Q: What does r2SCAN meta-GGA give for FeRu2Rh9 (P4/mmm)?
A: The ΔEf is 0.0 eV atom⁻¹.

Task: estimate the r2SCAN+U result for Ag3FeF7 (Cm).
Answer: ΔEf -1.7 eV atom⁻¹

Task: estimate the r2SCAN+rVV10 result for Rb4YNp3S8 (R-3m).
Answer: ΔEf -2.0 eV atom⁻¹

Q: What does r2SCAN meta-GGA give for Au3Ga (I4/mcm)?
A: The ΔEf is -0.1 eV atom⁻¹.

Task: estimate the r2SCAN+rVV10 result for KAgPuTe3 (Cmcm).
Answer: ΔEf -1.0 eV atom⁻¹

Task: estimate the r2SCAN+rVV10 result for CsPaTe2Cl (P21/m).
Answer: ΔEf -1.5 eV atom⁻¹

Q: What does r2SCAN meta-GGA give for Ba3LaAu2Ga6 (P6/mmm)?
A: The ΔEf is -0.7 eV atom⁻¹.

Task: estimate the r2SCAN meta-GGA result for HfTaAg (P4/nmm).
Answer: ΔEf 0.0 eV atom⁻¹

Task: estimate the r2SCAN+rVV10 result for AgZn2Cl5 (Cmcm).
Answer: ΔEf -1.2 eV atom⁻¹

Q: What does r2SCAN+U+rVV10 give for KSrMoCl6 (P-31c)?
A: The ΔEf is -2.0 eV atom⁻¹.

Q: What does r2SCAN meta-GGA give for CaLaInSn (Pmmm)?
A: The ΔEf is -0.7 eV atom⁻¹.

Task: estimate the r2SCAN meta-GGA result for Rb2NaCmF6 (I4/m).
Answer: ΔEf -3.4 eV atom⁻¹

Q: What does r2SCAN meta-GGA give for CdGeIrO6 (P-31c)?
A: The ΔEf is -1.2 eV atom⁻¹.

Task: estimate the r2SCAN meta-GGA result for Mn2N (P42/mnm).
Answer: ΔEf -0.5 eV atom⁻¹

Q: What does r2SCAN+rVV10 give for UZr2Se6 (P-31m)?
A: The ΔEf is -1.5 eV atom⁻¹.

Q: What does r2SCAN meta-GGA give for Sc(BH4)3 (Fm-3c)?
A: The ΔEf is -0.3 eV atom⁻¹.

Q: What does r2SCAN meta-GGA give for Y2Ni4As3P (P-4m2)?
A: The ΔEf is -0.9 eV atom⁻¹.

Q: What does r2SCAN+rVV10 give for Sr3Pu2HfAs6 (C2/m)?
A: The ΔEf is -1.3 eV atom⁻¹.

Q: What does r2SCAN meta-GGA give for Ta2Ni (Fmmm)?
A: The ΔEf is -0.1 eV atom⁻¹.

Task: estimate the r2SCAN+U result for Ac2CuNiO6 (Fm-3m).
Answer: ΔEf -2.4 eV atom⁻¹

Task: estimate the r2SCAN meta-GGA result for UOs3B2 (P6/mmm).
Answer: ΔEf -0.4 eV atom⁻¹

Q: What does r2SCAN+rVV10 give for Ta7Se12 (C2/m)?
A: The ΔEf is -0.9 eV atom⁻¹.

Task: estimate the r2SCAN+U+rVV10 result for kapellasite (Cu3Zn(OH)6Cl2).
Answer: ΔEf -1.1 eV atom⁻¹

Q: What does r2SCAN meta-GGA give for Mg5NbRh6 (Cmmm)?
A: The ΔEf is -0.6 eV atom⁻¹.

Task: estimate the r2SCAN+U result for Mg2Cr3O8 (P63mc).
Answer: ΔEf -2.4 eV atom⁻¹

Q: What does r2SCAN+U give for Mo17O47 (P1)?
A: The ΔEf is -1.9 eV atom⁻¹.

Q: What does r2SCAN+rVV10 give for C18H24CuN6O6 (P-1)?
A: The ΔEf is -0.3 eV atom⁻¹.

Task: estimate the r2SCAN meta-GGA result for Ca4SiP4 (P42/nmc).
Answer: ΔEf -1.2 eV atom⁻¹

Task: estimate the r2SCAN+rVV10 result for Ba5P5I3 (C2/m).
Answer: ΔEf -1.5 eV atom⁻¹

Task: estimate the r2SCAN+rVV10 result for C20H16N6O8S2 (P-1).
Answer: ΔEf -0.2 eV atom⁻¹

Q: What does r2SCAN+U give for Mn2OF3 (Amm2)?
A: The ΔEf is -2.6 eV atom⁻¹.

Task: estimate the r2SCAN+rVV10 result for C8H7O2RbTe (P21/c).
Answer: ΔEf -0.3 eV atom⁻¹